AlKNCl (space group #160)
functional: vdW-DF-cx
formation energy per atom: -0.31 eV atom⁻¹

Re₂S₄Cl₅ (space group #1)
functional: LDA
remark: doubtful: it includes the strain energy of another functional's geometry
formation energy per atom: -0.52 eV atom⁻¹

HgNiO₂ (space group #14)
functional: GGA-PBEsol
formation energy per atom: -0.60 eV atom⁻¹

Au3Li (space group Pm-3m)
functional: PET-OMAD-S (machine-learned potential)
formation energy per atom: -0.36 eV atom⁻¹

InSbPAs (space group #25)
functional: MACE-MPA-0 (machine-learned potential)
formation energy per atom: 0.04 eV atom⁻¹

Ba10InAl10Sb (space group Pmm2)
functional: r²SCAN
formation energy per atom: -0.45 eV atom⁻¹

Ge3S4Se2 (space group P-3m1)
functional: LDA
remark: doubtful: it includes the strain energy of another functional's geometry
formation energy per atom: -0.24 eV atom⁻¹

AlGa₂BN₄ (space group #160)
functional: LDA
formation energy per atom: -0.99 eV atom⁻¹